Calculated properties

[r²SCAN] CuHgH2F6 (P21/c): formation energy = -1.66 eV per atom
[HSE06] CaMoSiO5 (C2/c): calculated bandgap energy = 1.18 eV
[r2SCAN+U] Cu4W3MoO16 (P1): convex hull distance ΔE_hull = 0.0 meV per atom, mass density = 7.18 g/cc
[r2SCAN+U] SmBiNi2O6 (R3): samarium 5d occupation number per atom = 1.2, occupied Sm 5d band center relative to the valence band maximum = -3.22 eV, bismuth 6s occupation number per atom = 1.1, occupied Bi 6s band center relative to the valence band maximum = -9.21 eV, bismuth 6p occupation number per atom = 1.1, occupied Bi 6p band center relative to the valence band maximum = -4.44 eV
[r2SCAN+U] Ga2MnO8Sb (Cmmm, no. 65): spontaneous magnetization = 0.19 T, spin polarization P at the Fermi energy = 94 %
[r2SCAN+rVV10] CsCuHfSe2S (Cmcm): cell volume per atom = 24.9 A^3/atom
[r²SCAN] Mn(BH4)2 (manganese(II) borohydride) (I41/acd, no. 142): ab-plane effective electron mass = 13 m0, electron mass parallel to the c-axis = 4.7 m0
[r²SCAN] DyGeSn (Cmcm, no. 63): dysprosium 5d occupation number per atom = 2.2, EF-referenced center of mass of the occupied Dy 5d partial DOS = -2.26 eV, tin 5s occupation number per atom = 1.4, EF-referenced center of mass of the occupied Sn 5s partial DOS = -7.22 eV, tin 5p occupation number per atom = 2.6, EF-referenced center of mass of the occupied Sn 5p partial DOS = -2.74 eV
[r2SCAN+rVV10] C7H16N2O4 (P21): cell volume per atom = 8.1 A^3/atom
[r²SCAN] Al5Ni3 (C2/c, no. 15): imaginary part of the interband dielectric function at 3 eV = 15, imaginary part of the interband dielectric function at 5 eV = 12
[r2SCAN+rVV10] CsI4K3 (P2/c, no. 13): convex hull distance ΔE_hull = 21 meV per atom, E_coh = 2.87 eV per atom, mass density = 3.39 g/cc, E_form (SOC) = -1.685 eV per atom
[r²SCAN] CPdV2 (P63/mmc, no. 194): width of the hyperbolic frequency range = 0.00 eV, ⟨ε2^inter⟩ (800–2500 nm) = 45